DFT results

[r²SCAN] La5RuZn2 (space group Pbam): R(450 nm) = 55 %, R(550 nm) = 60 %, R(633 nm) = 59 %, R(650 nm) = 60 %
[r²SCAN+rVV10] Ba2AuGaN (space group P21/m): real part ε_1 of the complex permittivity for 633 nm light = 3.0, dielectric loss factor ε″ at 633 nm wavelength = 5.4
[r²SCAN+rVV10] CsTlPb2Cl6 (space group Amm2): occupation n_5p per Cs atom = 6.0, centre of gravity of the occupied Cs 5p states with respect to the top of the valence band = -7.50 eV, occupation n_6s per Tl atom = 2.0, centre of gravity of the occupied Tl 6s states with respect to the top of the valence band = -4.23 eV, occupation n_6p per Tl atom = 0.6, occupation n_6s per Pb atom = 2.0
[r²SCAN] V4SnGeC2 (space group P-6m2): principal component of the electric field gradient at the tin site = -26.3 ×10²¹ V/m², asymmetry parameter of the electric field gradient at Sn = 0.00, principal component of the electric field gradient at the germanium site = -17.1 ×10²¹ V/m², asymmetry parameter of the electric field gradient at Ge = 0.00, Ge quadrupolar coupling constant C_Q (absolute value) = 81.3 MHz, highest pure quadrupole resonance frequency of germanium = 13.5 MHz
[r²SCAN] Au4GaSb (space group P-1): Au 5d projected DOS at the Fermi level (states/eV per Au atom) = 0.097, Ga 4s projected DOS at the Fermi level (states/eV per Ga atom) = 0.13, Ga 4p projected DOS at the Fermi level (states/eV per Ga atom) = 0.34, Sb 5s projected DOS at the Fermi level (states/eV per Sb atom) = 0.050, Sb 5p projected DOS at the Fermi level (states/eV per Sb atom) = 0.54
[r²SCAN] Mn2Ru (space group Cmcm): ρλ along the worst axis = 31.3 ×10⁻¹⁶ Ω m², current spin polarization = 27 %
[r²SCAN] C13H15Cl2NO3Ru (space group P-1): r²SCAN bandgap excluding SOC = 2.84 eV
[HSE06] La2AuGaSe5 (space group Cmc21): calculated bandgap energy = 1.10 eV
[r²SCAN] MoIrPt (space group Imm2): position of the reflectivity dip = 740 nm, minimum reflectance of the dip = 64 %
[r²SCAN+rVV10] La2YScSb4 (space group P2/m): ε_2^inter(3 eV) = 12, ε_2^inter(5 eV) = 9.2
[r²SCAN] Cu2ZrTeS2 (space group C2/m): rate of change of the band gap with pressure = -200 meV/GPa, calculated band-gap deformation potential dE_g/d ln V = 5.55 eV, calculated rate of change of the minimum vertical gap with the natural logarithm of volume = 2.86 eV, modulus of hydrostatic compression = 27.7 GPa
[r²SCAN] Ba3SrOs2O9 (space group P-3m1): AFM ordering temperature (T_N) = 400 K, mean-field transition temperature T_MF = 763 K, θ_CW = -913 K, total magnon bandwidth W_mag = 152 meV, maximum magnon velocity = 56 km/s, magnon velocity (minimum) = 44 km/s
[r²SCAN] Ca4IrSb (space group C2/c): net magnetization = 0.016 T, spin polarization ratio at the Fermi level = 4 %
[r²SCAN] V3Mn4Fe (space group P4/mmm): R(450 nm) = 50 %, R(550 nm) = 47 %, R(633 nm) = 46 %, R(650 nm) = 47 %
[r²SCAN+rVV10] C15H11BrN2O (space group P-1): H–N nearest-neighbor distance = 1.04 Å, C–H nearest-neighbor distance = 1.08 Å, C–O nearest-neighbor distance = 1.24 Å, C–N nearest-neighbor distance = 1.30 Å, C–C nearest-neighbor distance = 1.38 Å, C–Br nearest-neighbor distance = 1.90 Å
[r²SCAN] Sc3AgC (space group Pm-3m): R(450 nm) = 48 %, R(550 nm) = 50 %, R(633 nm) = 41 %, R(650 nm) = 39 %